formula  space group  method  calculated volume deformation potential of the minimum direct band gap [eV]  logarithmic volume derivative of the magnetic moment  B [GPa]
BaMn(SO$_4$)$_2$  P321  r2SCAN+U  -1.60  0.00  28.2